DFT results

Task: estimate the DFT-LDA result for perovskite-phase SrTiO3 ((111) film at -2% biaxial strain, space group P-1, pseudocubic axes a ≤ b ≤ c, single domain at 0 K and fixed strain) (remark: the same calculation in r2SCAN+rVV10 missed its lab check; functionals disagree over twofold along one direction; omits the quantum motion that keeps real SrTiO3 non-polar).
Answer: lowest eigenvalue of ε(0) 150, middle principal value of the diagonalised static permittivity tensor 186 and static relative permittivity ε_r (maximum principal value) 234

Q: What does DFT-LDA give for MgO in the rock-salt structure with Sr occupying 4 of the 16 Mg sites in the cell (one quasi-random cell, stress-free, space group Cm, pseudocubic axes a ≤ b ≤ c, single domain at 0 K and fixed strain) (remark: the same calculation in r2SCAN+rVV10 missed its lab check; a very soft mode makes the permittivity uncertain along one axis; the cell is polar, so this may be a frozen ferroelectric's response; r2SCAN+rVV10 misses the rise in permittivity seen in real (Be,Mg)O films)?
A: The lowest eigenvalue of ε(0) is 22.0, the middle principal value of the diagonalised static permittivity tensor is 39.0 and the static relative permittivity ε_r (maximum principal value) is 169.

Task: estimate the DFT (PBEsol) result for a superlattice of alternating rutile TiO2 and HfO2 layers in the (110) orientation (2 and 1 cation planes in turn, stress-free, space group P-1, the ideal rutile cell's axes a ≤ b, single domain at 0 K and fixed strain) (remark: the same calculation in r2SCAN+rVV10 missed its lab check; the rutile cell can't hold a distortion that may lower it; undoped rutile TiO2 comes out much too soft).
Answer: lowest eigenvalue of ε(0) 24.8, middle principal value of the diagonalised static permittivity tensor 65.6 and static relative permittivity ε_r (maximum principal value) 130

Q: What does DFT (PBEsol) give for rutile-type TiO2 with 2 substitutional In on the Ti sublattice and 1 vacancy on the O sublattice per 8-formula-unit cell (lowest arrangement found, stress-free, space group Imm2, the ideal rutile cell's axes a ≤ b, single domain at 0 K and fixed strain) (remark: the same calculation in r2SCAN+rVV10 missed its lab check; undoped rutile TiO2 comes out much too soft)?
A: The lowest eigenvalue of ε(0) is 15.2, the middle principal value of the diagonalised static permittivity tensor is 33.5 and the static relative permittivity ε_r (maximum principal value) is 58.2.

Q: What does DFT-LDA give for the rutile polymorph of TiO2 ((111) film strained 25% of the way to the lattice of RuO2, space group C2/m, the ideal rutile cell's axes a ≤ b, single domain at 0 K and fixed strain) (remark: the same calculation in r2SCAN+rVV10 missed its lab check; undoped rutile TiO2 comes out much too soft)?
A: The lowest eigenvalue of ε(0) is 140, the middle principal value of the diagonalised static permittivity tensor is 274 and the static relative permittivity ε_r (maximum principal value) is 345.

Task: estimate the DFT-LDA result for a rutile TiO2 supercell (16 formula units) with 1 Ba and 2 Ta substituting for Ti atoms (lowest arrangement found, stress-free, space group P1, the ideal rutile cell's axes a ≤ b, single domain at 0 K and fixed strain) (remark: the same calculation in r2SCAN+rVV10 missed its lab check; the rutile cell is partly reconstructed; the rutile cell can't hold a distortion that may lower it; the cell is polar, so this may be a frozen ferroelectric's response; undoped rutile TiO2 comes out much too soft).
Answer: lowest eigenvalue of ε(0) 65.0, middle principal value of the diagonalised static permittivity tensor 138 and static relative permittivity ε_r (maximum principal value) 229

Task: estimate the DFT-LDA result for rutile-type TiO2 with 2 substitutional Al on the Ti sublattice and 1 vacancy on the O sublattice per 16-formula-unit cell (lowest arrangement found, (101) film at -2% biaxial strain, space group P1, the ideal rutile cell's axes, single domain at 0 K and fixed strain) (remark: the same calculation in r2SCAN+rVV10 missed its lab check; the rutile cell can't hold a distortion that may lower it; functionals disagree over twofold along one direction; for one orientation of the dopants; the cell is polar, so this may be a frozen ferroelectric's response; undoped rutile TiO2 comes out much too soft).
Answer: lowest eigenvalue of ε(0) 55.9, middle principal value of the diagonalised static permittivity tensor 72.6 and static relative permittivity ε_r (maximum principal value) 232

Q: What does DFT (PBEsol) give for rutile-type TiO2 with 2 substitutional Al on the Ti sublattice and 1 vacancy on the O sublattice per 8-formula-unit cell (lowest arrangement found, (100) film clamped to the lattice of RuO2, space group P1, the ideal rutile cell's axes, single domain at 0 K and fixed strain) (remark: the same calculation in r2SCAN+rVV10 missed its lab check; functionals give different space groups; the cell is polar, so this may be a frozen ferroelectric's response; undoped rutile TiO2 comes out much too soft)?
A: The lowest eigenvalue of ε(0) is 28.0, the middle principal value of the diagonalised static permittivity tensor is 33.9 and the static relative permittivity ε_r (maximum principal value) is 63.7.

Q: What does DFT-LDA give for rutile-structured TiO2 with Al-for-Ti and F-for-O substitutions (1 and 1, respectively, per 8-f.u. supercell) (lowest arrangement found, (110) film at +2% biaxial strain, space group P1, the ideal rutile cell's axes a ≤ b, single domain at 0 K and fixed strain) (remark: the same calculation in r2SCAN+rVV10 missed its lab check; the cell is polar, so this may be a frozen ferroelectric's response; undoped rutile TiO2 comes out much too soft)?
A: The lowest eigenvalue of ε(0) is 69.7, the middle principal value of the diagonalised static permittivity tensor is 164 and the static relative permittivity ε_r (maximum principal value) is 293.

Task: estimate the DFT-LDA result for Zr-substituted perovskite SrTiO3 (1 Zr on Ti sites per 4 formula units) ((001) film at -1% biaxial strain, space group P1, pseudocubic axes a ≤ b, single domain at 0 K and fixed strain) (remark: the same calculation in r2SCAN+rVV10 missed its lab check; for one orientation of the dopants; the cell is polar, so this may be a frozen ferroelectric's response; omits the quantum motion that keeps real SrTiO3 non-polar).
Answer: lowest eigenvalue of ε(0) 46.2, middle principal value of the diagonalised static permittivity tensor 259 and static relative permittivity ε_r (maximum principal value) 281

Q: What does DFT-LDA give for rutile-type TiO2 with 1 substitutional Mg on the Ti sublattice and 1 vacancy on the O sublattice per 8-formula-unit cell (lowest arrangement found, (110) film at -2% biaxial strain, space group Cm, the ideal rutile cell's axes a ≤ b, single domain at 0 K and fixed strain) (remark: the same calculation in r2SCAN+rVV10 missed its lab check; for one orientation of the dopants; the cell is polar, so this may be a frozen ferroelectric's response; undoped rutile TiO2 comes out much too soft)?
A: The lowest eigenvalue of ε(0) is 30.5, the middle principal value of the diagonalised static permittivity tensor is 39.3 and the static relative permittivity ε_r (maximum principal value) is 70.6.

Q: What does r²SCAN+rVV10 with PBEsol's Born charges and ε∞ give for anatase TiO2 with 1 La for Ti and 1 Ta for Ti in 8 formula units (lowest arrangement found, stress-free, space group P1, the ideal anatase cell's axes a ≤ b, single domain at 0 K and fixed strain) (remark: this method missed its lab check; the cell is polar, so this may be a frozen ferroelectric's response)?
A: The lowest eigenvalue of ε(0) is 24.8, the middle principal value of the diagonalised static permittivity tensor is 44.4 and the static relative permittivity ε_r (maximum principal value) is 56.1.